Computed values

MoNiGa [Imma] | DFT-r2SCAN | ρ(300 K): 32.5 μΩ-cm
TiW2C2 [Immm], on the lattice of TiV2C2 | DFT-PBEsol | ρ(300 K): 27.6 μΩ-cm
La2RhSe [R-3m] | DFT-r2SCAN | ρ(300 K): 41.9 μΩ-cm
Mo2RhNi [I4/mmm] | DFT-r2SCAN | ρ(300 K): 22.0 μΩ-cm
LaTi2Si4 [I4/mmm] | DFT-PBEsol | ρ(300 K): 44.7 μΩ-cm
WRuIrCo [Pmmm] | DFT-r2SCAN | ρ(300 K): 9.7 μΩ-cm
Zn3Al5 [Cmmm] | DFT-PBEsol | ρ(300 K): 4.3 μΩ-cm
VW3 [Immm], lattice fixed to that of TaW3 | DFT-r2SCAN | ρ(300 K): 5.9 μΩ-cm